DFT results

formula & space group & system & experiment & functional & remark & result \\
\hline
Ca3RhSn3 & C2/m & - & - & r2SCAN+rVV10 & - & density of states within about 0.4 eV of the Fermi level 0.417 states/eV per atom \\
YPt2GaGe & P4/nmm & - & - & HSE06 & doubtful: it includes the strain energy of another functional's geometry & formation energy -1.09 eV per atom \\
ceria (CeO2) & Fm-3m & (111) face, slab thickness = 6.2 Å & CeO2 (Fm-3m): mean surface energy 0.86 J/m² (surface enthalpy, hydrated surface, averaged over facets, calorimetry on nanoparticles) & PBEsol & - & surface energy 0.80 J/m² \\
WRh4Pt4(001) & I4/mmm & slab thickness = 7.8 Å & - & PBEsol & - & calculated band gap 0.00 eV \\
IrCo2Ni & - & (11-20)-oriented slab, around 8 angstroms thick, outermost cobalt swapped out for rhodium & - & HISS & - & calculated band gap 0.00 eV \\
Sr2Ni3RuGe4 & C222 & - & - & PBEsol & doubtful: it relaxed to a cell whose proportions differ from the given one's by over 8% & formation energy -0.54 eV per atom \\
WSe2 & - & Sc substituting for W in a sheet, 14.3% Sc & - & HSEsol & - & work function 5.53 eV \\
ZrTaRu & I4mm & - & - & PBEsol & - & density of states within about 0.2 eV of the Fermi level 0.397 states/eV per atom; mean Fermi velocity 5.822 10⁵ m/s; shear modulus (Hill average) 93.03 GPa; Young's modulus (Hill average) 241.5 GPa; elastic constant C11 353.8 GPa; elastic constant C12 128.7 GPa \\
AuAg2 & Immm & Cu-on-Au substitution, 1 out of 9 & - & r2SCAN+SOC & - & density of states within about 0.4 eV of the Fermi level 0.269 states/eV per atom \\
In3GaAl3N7 & R3m & C substituting for N (site 3 of 7), 1 in 21 & - & r²SCAN & - & substitution energy 3.83 eV \\
HfTiMoCo & F-43m & - & - & PBEsol & - & volume 15.1 Å³ per atom \\
HfSn2Se6 & - & Sc-on-Hf substitution in a sheet, 1 out of 4 & - & HSE06 & - & work function 6.62 eV \\
La2Pd2Au3 & C2/m & - & - & r2SCAN+D3(BJ) & - & density of states within about 0.4 eV of the Fermi level 0.450 states/eV per atom \\
MnAgZn & P4/nmm & (100) surface, 4.2 Å film & - & PBEsol & doubtful: the cell's symmetry or starting geometry may have kept it from a lower structure & net magnetic moment 0.14 μB per atom \\
SrAg2S2(0001) & P-3m1 & slab thickness = 20.7 Å & - & r²SCAN & - & electron affinity 3.65 eV \\
SnMoTe4 & P-6m2 & neutral Te antisite on the Sn site, pure-element reservoirs, 24-atom supercell & - & PET-MAD-S 1.6 (machine-learned potential) & doubtful: it includes the strain energy of another functional's geometry & formation energy 0.43 eV \\
RuCoCuAl & F-43m & (110) surface, 4.1 Å film & - & r²SCAN & - & density of states within about 0.2 eV of the Fermi level 0.640 states/eV per atom; spin polarisation near the Fermi level -31.22 %; largest spin moment on one atom 1.905 μB \\
Ag3SiF7 & Cm & In-on-Si substitution, 1 out of 4 & - & PBEsol & - & net spin moment of the cell 0.999 μB; largest spin moment on one atom 0.136 μB \\
Mg2Y3Sc(101) & P4/mmm & slab thickness = 7.0 Å & - & r2SCAN+SOC & doubtful: the cells may differ in a second way, such as a distortion that only some of them made, so their differences needn't come from the stated change & work function 3.21 eV \\
platinum disulfide (PtS2) & R-3m & two-dimensional crystal, layer count 1 & - & SCAN & - & ionization potential 6.65 eV \\
Mn3Ni2(001) & P4/mmm & slab thickness = 7.6 Å & - & HSE06 & - & density of states within about 0.2 eV of the Fermi level 0.390 states/eV per atom; spin polarisation near the Fermi level -38.20 %; largest spin moment on one atom 4.009 μB \\
Sc3Cu4Sn2 & P31m & Fe-on-Cu substitution (9-fold site), 1 out of 12 & - & r²SCAN & - & lattice constant a 6.662 Å; lattice constant c 4.181 Å; mean distance from the doped site to its 9 nearest neighbours 2.597 Å; change in volume per atom 0.316 % \\
ScInGaN3 & Cm & neutral Ga self-interstitial, pure-element reservoirs, 36-atom supercell & - & r2SCAN+D3(BJ)-ATM & - & formation energy 4.66 eV \\
LaY5Bi6(010) & C2/m & slab thickness = 13.4 Å & - & r²SCAN & - & work function 3.88 eV \\